Simulation summary

With HSE06+D3, we obtain for COS (R3m) a calculated lowest direct band-gap energy E_dir of 6.371 eV and a harmonic average of the effective mass of holes over crystal directions of 4.116 m_e.